Simulation summary

[DFT (r2SCAN)] (Ca, Zr)-codoped AlN in the rocksalt structure (12.5% and 12.5% of cation sites, respectively), stress-free, one quasi-random Al36Ca6Zr6N48 cell (remark: the same calculation in r2SCAN+rVV10 missed its lab check): energy difference from the wurtzite phase, E − E_wurtzite = 296.5 meV per formula unit
[CCSD(T)//ωB97X-D3(BJ)] gas-phase ligand exchange Al(CH3CH(CH3)O)(CH3)2 + AlCl3 → Al(CH3CH(CH3)O)(CH3)Cl + Al(CH3)Cl2 (remark: not checked against measurements): H(products) − H(reactants) at 298 K = -26.9 kJ/mol
[ωB97M-V//ωB97X-D3(BJ)] the gas-phase reaction HF + cyclo[OSiH2OSiH2OSiH2OSiH2] → HOSiH2OSiH2OSiH2OSiH2F, second reactant: a molecular model of a siloxane ring of four Si; surface modeled: silica (remark: not checked against measurements): 298 K activation enthalpy for the singlet channel measured from the separated-reactant asymptote = 63.5 kJ/mol
[HISS] one N atom replacing one O atom in amorphous In-Zn oxide (In:Zn atomic ratio 1:3), at an O site originally bonded to Zn at 1.93 Å, Zn at 2.02 Å, Zn at 2.03 Å, In at 2.11 Å, Fermi level at the conduction band minimum, against ½N2 and ½O2 (remark: a learned potential made the glass; not checked against measurements, and a related check on crystals missed; a single hole may be bound too weakly; one site in one model): defect formation energy, q = 0 = 4.52 eV
[PBEsol + Boltzmann transport] Si-terminated fluorite NiSi2(111) roughened by 0.25 monolayer of its own atoms on random lattice sites, mean of 2 samples, cut with its top layer 0.78 Å above the next (Ni) layer, 151 Å² surface cell (remark: the same calculation in r2SCAN missed its lab check on pure metals): complement of the specularity parameter, 1 - p (0 for specular scattering) = 0.701, Δρ·d per surface, thick-film limit = 19.84 μΩ cm nm
[HSE06-D3(BJ)//r2SCAN+rVV10] bulk crystalline AlF3 [R-3c], etch reaction AlF3(s) + NMe3(g) → AlF3(NMe3)(g) (remark: only r2SCAN+rVV10 has a lab check's verdict): ΔE_rxn per atom removed (overall reaction) = 1.13 eV
[RPBE on rescaled PBEsol geometries] Co [P63/mmc], unsupported (0001) film with a thickness of 0.99 nm, made, 5 atomic layers (remark: a lower magnetic state may have been missed): maximum magnetic moment per atomic site = 1.75 Bohr magnetons, min. on-site moment μ_min (negative if antiparallel to μ_max) = 1.66 Bohr magnetons, Σμ_i over all atoms in the 5-atom cell = 8.52 Bohr magnetons
[LAK] ZrCo2Si2 [I4/mmm], r2SCAN structure: ⟨v_F⟩ = 5.23 ×10⁵ m/s
[optB88-vdW//rev-vdW-DF2] Ir(CH2CHCH2)(CO)3 adsorbed on Ir(211) (remark: the same calculation in rev-vdW-DF2 missed its lab check on binding energies; some starts fell apart, so it may be short-lived): ΔG_ads (harmonic approximation, 200 °C, 10 Pa) = -2.30 eV, ΔG_ads (harmonic approximation, 300 °C, 10 Pa) = -1.97 eV, ΔG_ads (harmonic approximation, 400 °C, 10 Pa) = -1.64 eV
[rev-vdW-DF2] SiMe3(OMe) adsorbed on TiN(111), with a full layer of O in the places of the next N, coverage 1.08 per nm², intact (remark: not checked against measurements; an idealized termination; a bond of the surface opens): electronic adsorption energy ΔE_ads, exothermic negative = -0.74 eV
[ωB97M-V/C-PCM//B3LYP-D4 with no outer waters] the aqueous equilibrium [Cu(H2O)6]²⁺ + C2H2O2S²⁻ ⇌ [Cu(C2H2O2S)(H2O)3] + 3 H2O, ligand, in any protonation state: thioglycolate (remark: the same calculation in ωB97M-V/SMD missed its lab check): base-10 logarithm of the binding constant K at 25 °C = 34.7
[DFT (LDA)] polar orthorhombic (Pca21) HfO2 with Si on 6.25% of the cation sites, with the dopants filling adjacent cation planes in turn, normal to the polar phase's c axis, stress-free, Hf30Si2O64 cell, uniform polarization reversal with the polar and spacer layers swapping roles (remark: the same calculation in r2SCAN+rVV10 missed its lab check; another path to the same state is lower; real films switch at far lower fields): E_c,int from the path's maximum slope, forward direction = 18.5 MV/cm, ideal coercive field from the steepest point of the switching energy profile, backward = 18.2 MV/cm
[PBE0-D3(BJ)//ωB97X-D3(BJ)] I-atom loss on electron ionization of gaseous SnBr2I (products: SnBr2⁺ + I + 2 e⁻) (remark: not checked against measurements): thermodynamic energy threshold E_thr at 0 K = 10.38 eV
[harmonic transition-state theory on r2SCAN+rVV10//rev-vdW-DF2] the reaction Ta(C2H5)I4* → Ta(C2H4)I4* + H* on Al-terminated Al3Ta(110) (remark: the same calculation in rev-vdW-DF2 missed its lab check on barriers): log10 k_fwd (s⁻¹) at 200 °C = -0.7, log10 k_fwd (s⁻¹) at 300 °C = 1.6, log10 k_fwd (s⁻¹) at 400 °C = 3.2
[r2SCAN+rVV10//rev-vdW-DF2] the reaction WF6* + SiI3* → WF5* + SiFI3* on Si-terminated tetragonal WSi2(112) (remark: the same calculation in rev-vdW-DF2 missed its lab check; DFT didn't follow the whole path; further bonds break past the saddle): E_a relative to separately adsorbed reactants = 1.24 eV
[r2SCAN ΔSCF] InGaZnO4 in the amorphous state, In atom (neighbours O at 2.08, 2.10, 2.12, 2.18 and 2.29 Å; nearest metal Ga at 3.12 Å), defect-free, quenched sample 1 (remark: not checked against measurements; a learned potential made the glass): In 3d BE shift vs. mean In BE of the defect-free film = -0.22 eV